Calculated properties

| formula | space group | system | method | remark | result |
|---|---|---|---|---|---|
| hydroxylated α-cristobalite SiO2(101) (single silanols, 4.9 OH/nm²) | - | F atom (bonded to Si of the surface) of reacted F2 (split into F (on Si) and FHO (with OH from the slab, with no bond to the surface)), coverage 0.61 × 10¹⁴ cm⁻² | PBEsol ΔSCF on r2SCAN+rVV10 geometries | not checked against measurements; other products may be lower | F 1s core-level shift with respect to F bound to another F in gaseous F2 -4.48 eV |
| bare NiAl(110) | - | F atom (in F5W; bonded to W; one of 2 alike) of reacted WF6 (split into F5W (on Al and Ni) and F (on Al)), coverage 1.08 per nm² | r2SCAN ΔSCF on r2SCAN+rVV10 geometries | not checked against measurements; other products may be lower | ΔBE(F 1s) vs. F bonded to W in WF6(g) (adsorbate-free surface work function Φ added) -4.11 eV; F 1s CLS in the initial-state approximation, relative to F bonded to W in gas-phase WF6, after addition of the adsorbate-free slab's work function -1.23 eV; F 1s core-level shift minus its initial-state part, both relative to F bonded to W in gas-phase WF6 and with the adsorbate-free surface work function added -2.88 eV |
| clean (110) surface of molybdenum | - | F atom (in C4F4; bonded to C, and to Mo of the surface; one of 2 alike) of reacted hexafluorobutadiene (split into C4F4 (on Mo) and 2 × F (on Mo)), coverage 0.89 × 10¹⁴ cm⁻² | RPBE ΔSCF on r2SCAN+rVV10 geometries | not checked against measurements; other products may be lower | F 1s binding energy plus the adsorbate-free surface's work function, minus the 1s binding energy of F bonded to C in gaseous C4F6 at 1.31 Å from its heavy neighbor -4.90 eV |
| fluorinated monoclinic HfO2(-111), with 18.3 F per nm² | - | F atom (bonded to C; one of 6 alike) of intact adsorbed hexafluoroacetylacetone (enol), coverage 0.76 per nm² | r2SCAN ΔSCF on r2SCAN+rVV10 geometries | not checked against measurements; the surface is metastable, as it has a lower form; a bond of the surface opens | F 1s binding energy minus that of F bonded to C in gaseous hexafluoroacetylacetone at 1.34 Å from its non-hydrogen neighbor -0.14 eV; initial-state part of the F 1s shift (relative to F bonded to C in gaseous Hhfac, 1.34 Å from its heavy neighbour) 0.69 eV; final-state (screening) part of the F 1s shift (relative to F bonded to C in gaseous Hhfac, 1.34 Å from its heavy neighbour) -0.83 eV |
| monoclinic ZrO2 | P21/c | Ge on Zr's site next to interstitial F, charge -3, atom: F with 3 Zr at 2.20 to 2.65 Å and 6 O at 2.32 to 2.75 Å, part of the defect | HSE06 ΔSCF on r2SCAN geometries | such values missed their lab check, which had only other elements | ΔEB(F 1s) relative to F_O (q = +1) -2.60 eV |
| pristine surface of amorphous InGaZnO4 | - | F atom (bonded to 2 Zn of the surface) of reacted F2 (split into F (on Ga and Zn) and F (on Zn)), coverage 0.86 × 10¹⁴ cm⁻² | r2SCAN ΔSCF on r2SCAN+rVV10 geometries | not checked against measurements; one small patch, and a learned potential made the glass; other products may be lower | F 1s core-level shift with respect to F bound to another F in gaseous F2 -6.55 eV; initial-state contribution to the F 1s core-level shift relative to F bonded to F in gas-phase F2 -3.35 eV; final-state effect on the fluorine 1s core-level shift from fluorine bonded to another F atom in an isolated F2 molecule -3.20 eV |
| clean α-Al2O3(0001) | - | F atom (bonded to W; one of 4 alike) of intact adsorbed WF6, coverage 0.73 × 10¹⁴ cm⁻² | HSE06 ΔSCF on r2SCAN+rVV10 geometries | not checked against measurements; partly dissociated, with a bond stretched by over 18%; at best metastable, as a reacted form is lower; a bond of the surface opens; less sure, as electrons probably drifted into a level that the hole pulls down | F 1s core-level shift with respect to W-bound F in gaseous WF6 -2.77 eV |
| bare β-Si3N4 (0001) surface | - | F atom (bonded to Si of the surface) of reacted HF (split into F (on Si) and H (on N)), coverage 0.67 × 10¹⁴ cm⁻² | PBEsol ΔSCF on r2SCAN+rVV10 geometries | not checked against measurements; the surface is metastable, as it has a lower form; other products may be lower | F 1s core-level shift with respect to H-bound F in gaseous HF -2.69 eV |
| p(2×2) asymmetric-dimer reconstruction of clean Si(100) | - | F atom (in F3Si; bonded to Si; one of 3 alike) of reacted SiF4 (split into F3Si (on Si) and F (on Si)), coverage 0.85 × 10¹⁴ cm⁻² | HSE06 ΔSCF on r2SCAN+rVV10 geometries | not checked against measurements; other products may be lower | F 1s core-level shift with respect to Si-bound F in gaseous SiF4 -2.85 eV |
| 4H-SiC | P63mc | N on C's site next to interstitial F, 4H polytype, charge 0, on the C site with 4 Si at 1.89 Å, atom: F with 3 Si at 1.80 to 1.98 Å, 1 N at 2.21 Å and 4 C at 2.26 to 2.29 Å, part of the defect | PBEsol ΔSCF on r2SCAN geometries | such values missed their lab check, which had only other elements | ΔEB(F 1s) relative to F_C (q = +1) -1.57 eV |
| bare RuAl(110) surface | - | F atom (bonded to Ta; F-Ta 1.87 Å) of intact adsorbed TaF5, coverage 1.00 × 10¹⁴ cm⁻² | PBEsol ΔSCF on r2SCAN+rVV10 geometries | not checked against measurements | F 1s binding energy plus the adsorbate-free surface's work function, minus the 1s binding energy of F bonded to Ta in gaseous TaF5 at 1.84 Å from its heavy neighbor -3.86 eV |
| bare Cu(111) | - | F atom (bonded to I, and to Cu of the surface; F-I 2.01 Å, F-surface Cu 2.27 Å; one of 2 alike) of intact adsorbed IF5, coverage 1.14 per nm² | PBEsol ΔSCF on r2SCAN+rVV10 geometries | not checked against measurements; partly dissociated, with a bond stretched by over 18% | F 1s binding energy plus the adsorbate-free surface's work function, minus the 1s binding energy of F bonded to I in gaseous IF5 at 1.83 Å from its heavy neighbor -5.18 eV |
| bare Ru(0001) | - | F atom (bonded to C; F-C 1.35 Å; one of 3 alike) of intact adsorbed hexafluoroacetylacetone (enol), coverage 0.99 per nm² | r2SCAN ΔSCF on r2SCAN+rVV10 geometries | not checked against measurements | core-level F 1s binding-energy shift (relative to F bonded to C in gaseous Hhfac, 1.35 Å from its heavy neighbour, after adding the adsorbate-free surface's work function) -2.21 eV; initial-state part of the F 1s shift (relative to F bonded to C in gaseous Hhfac, 1.35 Å from its heavy neighbour, after adding the adsorbate-free surface's work function) -0.25 eV; final-state (screening) part of the F 1s shift (relative to F bonded to C in gaseous Hhfac, 1.35 Å from its heavy neighbour, after adding the adsorbate-free surface's work function) -1.96 eV |